Calculated properties

Within rVV10, Ge₂SSe₃ (Cm) is found to have a wavenumber of the lowest-lying optical phonon at the Brillouin zone centre (negative if imaginary) of 59.49 cm-1. Within r2SCAN, Hf₄CuGa (I422) is found to have a wavenumber of the lowest-lying optical phonon at the Brillouin zone centre (negative if imaginary) of 81.37 cm-1. Sr3PbSe4 (Pmmm) was studied in PBEsol, where its wavenumber of the lowest-lying optical phonon at the Brillouin zone centre (negative if imaginary) equals 45.85 cm-1, its average high-frequency dielectric constant equals 7.339 and its zero-frequency electronic refractive index (directional average) equals 2.709. Within PET-OMat-S (machine-learned potential), BaCaAuAg (F-43m) is found to have a wavenumber of the lowest-lying optical phonon at the Brillouin zone centre (negative if imaginary) of 41.51 cm-1. Al₃PAsSb (Cm) was studied in SevenNet-0 (machine-learned potential), where its wavenumber of the lowest-lying optical phonon at the Brillouin zone centre (negative if imaginary) equals 50.29 cm-1. Sc₃C₂ (P3̄m1) was studied in PET-MAD-S 1.6 (machine-learned potential) (remark: doubtful: it relaxed to a cell whose proportions differ from the given one's by over 8%), where its wavenumber of the lowest-lying optical phonon at the Brillouin zone centre (negative if imaginary) equals 151.4 cm-1. ThTeF2 (Pmmn) was studied in PBEsol, where its wavenumber of the lowest-lying optical phonon at the Brillouin zone centre (negative if imaginary) equals 65.41 cm-1. Within HSE03, RbLiCdF₆ (P312) is found to have a wavenumber of the lowest-lying optical phonon at the Brillouin zone centre (negative if imaginary) of -234.9 cm-1. Within r2SCAN, TiAuIn (F-43m) is found to have a wavenumber of the lowest-lying optical phonon at the Brillouin zone centre (negative if imaginary) of 165.4 cm-1, an average lattice thermal conductivity at 300 K of 13.16 W m⁻¹ K⁻¹ and an average lattice thermal conductivity of the isotopically pure crystal at 300 K of 13.23 W m⁻¹ K⁻¹. B₅P₄Sb (Imm2) was studied in r2SCAN, where its wavenumber of the lowest-lying optical phonon at the Brillouin zone centre (negative if imaginary) equals 149.7 cm-1. L10 CoPt (-2.4% uniaxial strain parallel to [110]) was studied in BEEF-vdW, where its wavenumber of the lowest-lying optical phonon at the Brillouin zone centre (negative if imaginary) equals 136.8 cm-1. NaAlSe2 (P-3m1) was studied in PET-OMat-S (machine-learned potential), where its wavenumber of the lowest-lying optical phonon at the Brillouin zone centre (negative if imaginary) equals 112.2 cm-1, its average lattice thermal conductivity at 300 K equals 3.557 W m⁻¹ K⁻¹, its in-plane (⊥ c) lattice thermal conductivity at 300 K equals 4.348 W m⁻¹ K⁻¹, its lattice thermal conductivity κL along c at 300 K equals 1.973 W m⁻¹ K⁻¹ and its average lattice thermal conductivity of the isotopically pure crystal at 300 K equals 3.604 W m⁻¹ K⁻¹.